| Formula | Symmetry | Case | Theory | Remark | Result |
|---|---|---|---|---|---|
| PdTi2ZrO | I4/mcm | N substituting for O, 1 in 6 | DFT (PBEsol) | - | electronic DOS in a window of about ±0.4 eV centered on the Fermi energy 0.805 states/eV per atom |
| InCu2Se2S | Cc | - | hybrid DFT (HSE06) | - | theoretical band gap Eg 0.00 eV |
| Sr2SbBr | R-3m | - | DFT (PBEsol) | - | E_f -1.51 eV per atom |
| Cd3PbSe2Te2 | Pm | neutral Se self-interstitial, 32-atom cell, from the pure elements | r2SCAN+SOC | doubtful: it includes the strain energy of another functional's geometry | formation energy 0.76 eV |
| VMoTe4 | Cm | isolated sheet, 1 layer | rVV10 | - | cleavage energy Ecl 0.53 J m-2 |
| CsH2I (0 1 0) surface | Pmmn | 11.1 Å film | DFT (PBEsol) | - | surface energy σ 0.11 J m-2 |
| PdPtTi2 | Cmmm | neutral interstitial O atom, 32-atom cell, from the pure elements | hybrid DFT (HSE06) | doubtful: it includes the strain energy of another functional's geometry | formation energy -3.37 eV |
| ZnAg4Ca5 | - | (101)-cut slab, about 7 Å thick ({510} on the underlying cubic axes), with Li for the outermost Ag | rev-vdW-DF2 | - | electronic DOS in a window of about ±0.2 eV centered on the Fermi energy 0.777 states/eV per atom |